{"compound": "niobium trialuminide (NbAl3)", "space_group": "No. 139", "system": "substitutional Fe impurity at the Al site (FeAl), energetically preferred site among the inequivalent ones", "method": "r2SCAN meta-GGA", "Bader charge on Fe [e]": -0.27, "atomic magnetic moment of iron [μB]": 3.09, "trace of the relaxation volume tensor [Å^3]": -0.4, "d_min(Fe-Nb) [Å]": 2.74, "d_min(Fe-Al) [Å]": 2.84}